Simulation summary

Crystal & Space group & Case & Functional & Remark & (0/−1) acceptor level above the valence band [eV] & (0/−1) acceptor level below the conduction band [eV] \\
\hline
Al$_2$SbAs & P$\bar{4}$m2 & F at an interstitial site, chemically ordered alloy & r2SCAN+rVV10 with HSE06 band edges & not converged with the cell's size; a lower state may be missing; spin-orbit coupling matters here, and is left out & 0.39 & 0.94 \\